[rev-vdW-DF2] RhSi in Pnma, (1 0 2)-oriented surface, outer planes as cut: Si/Rh/Si/Rh at depths of 0.0/0.1/0.4/0.9 Å, axes: 5.6 × 3.1 × 6.4 Å (remark: not checked against measurements): work function = 5.0 eV
[r2SCAN+rVV10] substrate-free HfO2 film 5 cation layers thick, cut parallel to the (111) plane of the monoclinic P21/c crystal, ε_xx = ε_yy = +1.5%, clean slab (remark: not checked against measurements): mean surface M–(μ_2-O) bond distance = 2.00 Å, avg. Bader charge of surface O (CN = 2) = -1.26 e, mean surface M–(μ_3-O) bond distance = 2.15 Å, avg. Bader charge of surface O (CN = 3) = -1.33 e, mean surface M–(μ_4-O) bond distance = 2.21 Å, avg. Bader charge of surface O (CN = 4) = -1.34 e
[PBEsol on HSE06 geometries] HfO4Si in I41/amd, N(O)-H(i), charge -1, spin 1/2, about C1 symmetry, nucleus: O with 1 Si at 1.60 Å and 2 Hf at 2.18 to 2.22 Å, 2.18 Å from the atom with the most spin (remark: this charge is never the stable one; not a gapped ground state in this method; the sign means little, as η is near 1): ¹⁷O quadrupolar coupling constant C_Q = 2.63 MHz
[PBEsol + defect scattering theory] CoSi in P213, interstitial Co (remark: not checked against measurements; only the initial slope, as a whole at.% may add far less; may not be converged with the cell's size; the functionals differ widely): dilute-limit defect resistivity per at.% = 231 μΩ cm per at.%